DFT results

FeAl6 (space group Cmcm) was studied in HSE06, where its density of states within about 0.4 eV of the Fermi level equals 0.240 states/eV per atom. Within HISS, a neutral Au vacancy in ScNi4Au (space group F-43m) (24-atom cell) is found to have a density of states within about 0.4 eV of the Fermi level of 0.510 states/eV per atom. Within r²SCAN, Al replacing Ni (Al_Ni) in CoNiCu5 (space group I4mm) (1 out of 5) is found to have a density of states within about 0.4 eV of the Fermi level of 0.493 states/eV per atom, a spin polarisation near the Fermi level of -38.33 %, a net spin moment of the cell of 10.46 μB and a largest spin moment on one atom of 1.985 μB. Within HSE06, Ga replacing In (Ga_In) in Sr3InO (space group Pm-3m) (1 out of 8) is found to have a density of states within about 0.4 eV of the Fermi level of 0.537 states/eV per atom.